First-principles data

| formula | space group | method | result | experimental value |
|---|---|---|---|---|
| Ge1 P1 Th2 | R-3m | GGA-PBEsol | density 9.11 g/cm³; states at Fermi level 0.51 per eV per atom | - |
| C1 F2 Sc1 Y1 | P3m1 | the Bethe-Salpeter equation (on r2SCAN's bands) | binding energy of the lowest singlet exciton by the Bethe-Salpeter equation 0.312 eV; height of the first bright exciton above the lowest singlet 10 meV; total oscillator strength of the first bright exciton 3.83 per nm³; best-polarised oscillator strength of the first bright exciton 5.7 per nm³; height of the lowest singlet exciton above the lowest triplet 62.3 meV | - |
| LiMgF3 | R-3 | r²SCAN | calculated least direct gap 8.69 eV | - |
| Ni1 Pa1 | Cmcm | r²SCAN | volume 18.3 Å³/atom | - |
| K2 Pd1 Te2 | Immm | r2SCAN+rVV10 | lowest optical vibration at Γ 49 cm⁻¹; highest vibration at Γ, with the longitudinal shift 204 cm⁻¹ | - |
| Ba1 Hf1 N2 | P4/nmm | r²SCAN | density 7.97 g/cm³; energy above competing phases -115 meV/atom; cohesive energy 6.07 eV/atom | - |
| cubic potassium hexabromostannate(IV) | Fm-3m | r²SCAN | density 3.72 g/cm³; energy above competing phases 16 meV/atom; cohesive energy 2.79 eV/atom | K2SnBr6 (phase not stated): density 3.78 g/cm³ |
| brannerite-type cadmium metavanadate | C2/m | r2SCAN+rVV10 | highest vibration at Γ, without the longitudinal shift 913 cm⁻¹; strongest Raman line between 700 and 1400 cm⁻¹ 913 cm⁻¹; scattering efficiency of the strongest Raman line between 700 and 1400 cm⁻¹ 2214.0 10⁻⁹ per cm and steradian; scattering efficiency of all the Raman lines between 700 and 1400 cm⁻¹, longitudinal ones aside 2500.1 10⁻⁹ per cm and steradian; share of the strongest Raman line between 700 and 1400 cm⁻¹ in the spectrum's area 28 % | - |
| Mg3 Rb1 Te4 Tl1 | P2 | r2SCAN+rVV10 | volume 34.3 Å³/atom | - |
| Cd1 La2 S4 | I-42d | r2SCAN, of the electrons alone, at long wavelengths | birefringence 0.070; refractive index 2.720 | - |
| Au1 Pd4 Se2 Tl3 | I4/mmm | r2SCAN+rVV10 | density 11.26 g/cm³; cohesive energy 3.70 eV/atom; states at Fermi level 0.334 per eV per atom | - |
| barium cerium oxide | Imma | DD-r2SCANH with spin-orbit coupling | excess of the least direct gap over the band gap by DD-r2SCANH 0.00 eV | - |